- MgLa2TiO6 [#148]: r2SCAN0 calculated bandgap 6.05 eV
- C10H6Se2 [#2]: HSE06+D3 calculated bandgap 3.11 eV